{"formula": "Nb3W2Mo3", "sg": "Immm", "case": "+2% biaxial strain in the (001) plane", "xc": "HSE06", "computed band gap [eV]": 0.00}